compound & symmetry & case & method & remark & result \\
\hline
tetragonal RhCo2Pt & P4/mmm & neutral rhodium vacancy defect (Vac_Rh), 32-atom cell, μi = μi(pure element) & r2SCAN+rVV10 & doubtful: it includes the strain energy of another functional's geometry & energy of formation 1.95 eV \\
monoclinic Ba2Ca3Ag2(001) slab & C2/m & 8.8 Å thick film & HSE06 & doubtful: it includes the strain energy of another functional's geometry & surface energy 0.46 J/m^2 \\